First-principles data

Formula, Space group, System, Functional, Result
LaPdSb2, P4/nmm, -, HSE, density of states within about 0.4 eV of the Fermi level 0.459 states/eV per atom
C4H5Br3O3, P-1, at 6 GPa, PET-MAD-S 1.6+D3(BJ) (machine-learned potential), volume 10.7 Å³/atom